DFT results

crystal; space group; system; theory; density of states within about 0.4 eV of the Fermi level [states/eV per atom]
WNi4; I4/m; Mo_{W}, 16.7% Mo-doped; HSEsol; 0.539